First-principles data

DFT-r2SCAN run on MoPd5Au4 (P4/mmm, no. 123) finished: 4d orbital population per Mo atom (occupied states) = 5.1, barycentre of the filled part of the Mo 4d band referenced to the Fermi energy = -2.68 eV, 4d orbital population per Pd atom (occupied states) = 9.3, barycentre of the filled part of the Pd 4d band referenced to the Fermi energy = -2.56 eV, 5d orbital population per Au atom (occupied states) = 9.7, barycentre of the filled part of the Au 5d band referenced to the Fermi energy = -4.14 eV
DFT-r2SCAN run on NbRuP (Pnma, no. 62) finished: 4d orbital population per Nb atom (occupied states) = 4.3, barycentre of the filled part of the Nb 4d band referenced to the Fermi energy = -3.08 eV, 4d orbital population per Ru atom (occupied states) = 7.3, barycentre of the filled part of the Ru 4d band referenced to the Fermi energy = -3.18 eV, 3p orbital population per P atom (occupied states) = 3.4, barycentre of the filled part of the P 3p band referenced to the Fermi energy = -5.59 eV
DFT-r2SCAN run on ZrMn3P2 (C2/m) finished: 4d orbital population per Zr atom (occupied states) = 3.2, barycentre of the filled part of the Zr 4d band referenced to the Fermi energy = -2.84 eV, 3d orbital population per Mn atom (occupied states) = 5.9, barycentre of the filled part of the Mn 3d band referenced to the Fermi energy = -2.45 eV, 3p orbital population per P atom (occupied states) = 3.8, barycentre of the filled part of the P 3p band referenced to the Fermi energy = -5.09 eV
DFT-r2SCAN run on Zr5MoRu4 (P4/mmm) finished: 4d orbital population per Zr atom (occupied states) = 2.9, barycentre of the filled part of the Zr 4d band referenced to the Fermi energy = -2.50 eV, 4d orbital population per Mo atom (occupied states) = 5.4, barycentre of the filled part of the Mo 4d band referenced to the Fermi energy = -1.52 eV, 4d orbital population per Ru atom (occupied states) = 7.4, barycentre of the filled part of the Ru 4d band referenced to the Fermi energy = -2.55 eV
DFT-r2SCAN run on Ti5Sn2As2 (Cmce, no. 64) finished: 3d orbital population per Ti atom (occupied states) = 3.0, barycentre of the filled part of the Ti 3d band referenced to the Fermi energy = -1.79 eV, 5s orbital population per Sn atom (occupied states) = 1.4, barycentre of the filled part of the Sn 5s band referenced to the Fermi energy = -7.83 eV, 5p orbital population per Sn atom (occupied states) = 3.1, barycentre of the filled part of the Sn 5p band referenced to the Fermi energy = -2.66 eV
DFT-r2SCAN run on LiGaGeO4 (R-3, no. 148) finished: 4s orbital population per Ga atom (occupied states) = 0.5, occupied Ga 4s band centre relative to the VBM = -5.24 eV, 4p orbital population per Ga atom (occupied states) = 0.8, occupied Ga 4p band centre relative to the VBM = -3.06 eV, 4s orbital population per Ge atom (occupied states) = 0.5, occupied Ge 4s band centre relative to the VBM = -7.52 eV
DFT-r2SCAN run on Ba3SrGa2 (Pmc21, no. 26) finished: 5p orbital population per Ba atom (occupied states) = 6.0, barycentre of the filled part of the Ba 5p band referenced to the Fermi energy = -14.07 eV, 4s orbital population per Ga atom (occupied states) = 1.7, barycentre of the filled part of the Ga 4s band referenced to the Fermi energy = -5.35 eV, 4p orbital population per Ga atom (occupied states) = 3.3, barycentre of the filled part of the Ga 4p band referenced to the Fermi energy = -0.71 eV
r2SCAN+U run on LiMn3(HPO4)2(PO4) (C2/c, no. 15) finished: 3d orbital population per Mn atom (occupied states) = 5.2, occupied Mn 3d band centre relative to the VBM = -2.16 eV, 1s orbital population per H atom (occupied states) = 0.4, occupied H 1s band centre relative to the VBM = -9.24 eV, 3p orbital population per P atom (occupied states) = 1.1, occupied P 3p band centre relative to the VBM = -6.45 eV
r2SCAN+rVV10 run on C13H15N3S (Cc, no. 9) finished: 3p orbital population per S atom (occupied states) = 3.9, occupied S 3p band centre relative to the VBM = -3.07 eV
DFT-r2SCAN run on Mg2NiIr (Fm-3m) finished: 3d orbital population per Ni atom (occupied states) = 9.0, barycentre of the filled part of the Ni 3d band referenced to the Fermi energy = -1.34 eV, 5d orbital population per Ir atom (occupied states) = 8.7, barycentre of the filled part of the Ir 5d band referenced to the Fermi energy = -2.13 eV
r2SCAN+rVV10 run on K2NaUTe4 (P2/m) finished: 3p orbital population per K atom (occupied states) = 6.0, occupied K 3p band centre relative to the VBM = -13.65 eV, 6d orbital population per U atom (occupied states) = 2.6, 5f orbital population per U atom (occupied states) = 2.9, occupied U 5f band centre relative to the VBM = -0.76 eV, 5s orbital population per Te atom (occupied states) = 1.7
DFT-r2SCAN run on Pd3In2P (Cmcm, no. 63) finished: 4d orbital population per Pd atom (occupied states) = 9.2, barycentre of the filled part of the Pd 4d band referenced to the Fermi energy = -3.55 eV, 5s orbital population per In atom (occupied states) = 1.2, barycentre of the filled part of the In 5s band referenced to the Fermi energy = -5.74 eV, 5p orbital population per In atom (occupied states) = 1.9, barycentre of the filled part of the In 5p band referenced to the Fermi energy = -3.42 eV
r2SCAN+rVV10 run on Ba2RhCu (P63/mmc, no. 194) finished: 5p orbital population per Ba atom (occupied states) = 6.0, barycentre of the filled part of the Ba 5p band referenced to the Fermi energy = -13.87 eV, 4d orbital population per Rh atom (occupied states) = 8.9, barycentre of the filled part of the Rh 4d band referenced to the Fermi energy = -1.75 eV, 3d orbital population per Cu atom (occupied states) = 9.8, barycentre of the filled part of the Cu 3d band referenced to the Fermi energy = -2.81 eV
r2SCAN+U run on ZnGa2VO6 (C2/c, no. 15) finished: 3d orbital population per Zn atom (occupied states) = 9.9, occupied Zn 3d band centre relative to the VBM = -5.48 eV, 4s orbital population per Ga atom (occupied states) = 0.5, occupied Ga 4s band centre relative to the VBM = -7.04 eV, 4p orbital population per Ga atom (occupied states) = 0.7, occupied Ga 4p band centre relative to the VBM = -4.91 eV
DFT-r2SCAN run on BaSrGa2Al2 (P4mm, no. 99) finished: 3p orbital population per Al atom (occupied states) = 2.1, barycentre of the filled part of the Al 3p band referenced to the Fermi energy = -3.62 eV
DFT-r2SCAN run on LiCeZrN3 (P21/m, no. 11) finished: 5d orbital population per Ce atom (occupied states) = 1.7, occupied Ce 5d band centre relative to the VBM = -2.40 eV, 4f orbital population per Ce atom (occupied states) = 0.9, occupied Ce 4f band centre relative to the VBM = -1.04 eV, 4d orbital population per Zr atom (occupied states) = 2.2, occupied Zr 4d band centre relative to the VBM = -2.40 eV
r2SCAN+rVV10 run on C15H10CdO6 (P2/c, no. 13) finished: 4d orbital population per Cd atom (occupied states) = 10, occupied Cd 4d band centre relative to the VBM = -6.58 eV, 1s orbital population per H atom (occupied states) = 0.6, occupied H 1s band centre relative to the VBM = -5.61 eV, 2p orbital population per C atom (occupied states) = 2.7, occupied C 2p band centre relative to the VBM = -4.60 eV
DFT-r2SCAN run on Mg2Si (Pnma) finished: 3p orbital population per Si atom (occupied states) = 4.4, barycentre of the filled part of the Si 3p band referenced to the Fermi energy = -2.44 eV
DFT-r2SCAN run on TaNb3Mo (Cm) finished: 5d orbital population per Ta atom (occupied states) = 3.9, barycentre of the filled part of the Ta 5d band referenced to the Fermi energy = -1.88 eV, 4d orbital population per Nb atom (occupied states) = 4.2, barycentre of the filled part of the Nb 4d band referenced to the Fermi energy = -1.74 eV, 4d orbital population per Mo atom (occupied states) = 5.2, barycentre of the filled part of the Mo 4d band referenced to the Fermi energy = -1.98 eV
DFT-r2SCAN run on Ba2BiTeO6 (Fm-3m, no. 225) finished: 5p orbital population per Ba atom (occupied states) = 5.9, barycentre of the filled part of the Ba 5p band referenced to the Fermi energy = -13.93 eV, 6s orbital population per Bi atom (occupied states) = 1.7, barycentre of the filled part of the Bi 6s band referenced to the Fermi energy = -9.68 eV, 6p orbital population per Bi atom (occupied states) = 1.3, barycentre of the filled part of the Bi 6p band referenced to the Fermi energy = -5.74 eV
r2SCAN+rVV10 run on CsKSnS3 (C2/m, no. 12) finished: 5p orbital population per Cs atom (occupied states) = 6.0, occupied Cs 5p band centre relative to the VBM = -7.24 eV, 3p orbital population per K atom (occupied states) = 6.0, occupied K 3p band centre relative to the VBM = -12.66 eV, 5s orbital population per Sn atom (occupied states) = 1.1, occupied Sn 5s band centre relative to the VBM = -7.78 eV
r2SCAN+rVV10 run on C14H16N14Zn (C2/m, no. 12) finished: 3d orbital population per Zn atom (occupied states) = 10, occupied Zn 3d band centre relative to the VBM = -4.55 eV, 2p orbital population per C atom (occupied states) = 2.7, occupied C 2p band centre relative to the VBM = -5.67 eV, 2p orbital population per N atom (occupied states) = 3.3, occupied N 2p band centre relative to the VBM = -4.72 eV
DFT-r2SCAN run on La2Ru2Ge2C (C2/m) finished: 5d orbital population per La atom (occupied states) = 2.1, barycentre of the filled part of the La 5d band referenced to the Fermi energy = -2.56 eV, 4f orbital population per La atom (occupied states) = 0.2, barycentre of the filled part of the La 4f band referenced to the Fermi energy = -2.00 eV, 4d orbital population per Ru atom (occupied states) = 7.2, barycentre of the filled part of the Ru 4d band referenced to the Fermi energy = -2.88 eV
DFT-r2SCAN run on Rb2Zn3(P2O7)2 (P21) finished: 2p orbital population per O atom (occupied states) = 5.1, occupied O 2p band centre relative to the VBM = -2.81 eV
DFT-r2SCAN run on LaNiPdSnSb (P4/nmm) finished: 5s orbital population per Sb atom (occupied states) = 1.5, barycentre of the filled part of the Sb 5s band referenced to the Fermi energy = -10.12 eV, 5p orbital population per Sb atom (occupied states) = 3.6, barycentre of the filled part of the Sb 5p band referenced to the Fermi energy = -3.60 eV
DFT-r2SCAN run on Al2CTe (I-42d, no. 122) finished: 3p orbital population per Al atom (occupied states) = 1.6, 2p orbital population per C atom (occupied states) = 3.9, occupied C 2p band centre relative to the VBM = -2.50 eV, 5s orbital population per Te atom (occupied states) = 1.6, occupied Te 5s band centre relative to the VBM = -11.09 eV, 5p orbital population per Te atom (occupied states) = 4.4
DFT-r2SCAN run on Y2FePt4Si3 (P-4m2, no. 115) finished: 3p orbital population per Si atom (occupied states) = 3.0, barycentre of the filled part of the Si 3p band referenced to the Fermi energy = -4.17 eV
r2SCAN+rVV10 run on Ra2OBrF (P3m1, no. 156) finished: 2p orbital population per O atom (occupied states) = 5.5, occupied O 2p band centre relative to the VBM = -0.38 eV, 4p orbital population per Br atom (occupied states) = 5.8, occupied Br 4p band centre relative to the VBM = -2.67 eV, 2p orbital population per F atom (occupied states) = 5.8, occupied F 2p band centre relative to the VBM = -4.48 eV
DFT-r2SCAN run on Ca4GeAs (P4/mmm, no. 123) finished: 4s orbital population per Ge atom (occupied states) = 1.7, barycentre of the filled part of the Ge 4s band referenced to the Fermi energy = -8.26 eV, 4p orbital population per Ge atom (occupied states) = 4.5, barycentre of the filled part of the Ge 4p band referenced to the Fermi energy = -1.86 eV, 4s orbital population per As atom (occupied states) = 1.8, barycentre of the filled part of the As 4s band referenced to the Fermi energy = -11.17 eV
r2SCAN+rVV10 run on C14H14FNO2 (P-1, no. 2) finished: 2p orbital population per N atom (occupied states) = 3.6, occupied N 2p band centre relative to the VBM = -5.99 eV, 2p orbital population per F atom (occupied states) = 5.3, occupied F 2p band centre relative to the VBM = -5.55 eV
r2SCAN+rVV10 run on C7H17NO7S (P-1) finished: 2p orbital population per N atom (occupied states) = 3.6, occupied N 2p band centre relative to the VBM = -6.94 eV, 3p orbital population per S atom (occupied states) = 1.4, occupied S 3p band centre relative to the VBM = -5.95 eV
DFT-r2SCAN run on LiCuMgF6 (P42nm, no. 102) finished: 3d orbital population per Cu atom (occupied states) = 8.7, occupied Cu 3d band centre relative to the VBM = -3.02 eV, 2p orbital population per F atom (occupied states) = 5.7, occupied F 2p band centre relative to the VBM = -1.78 eV